Computed values

Compound  Symmetry  Functional  net magnetization [μB/atom]
KCeSe$_4$  P4/nbm  HSE  0.17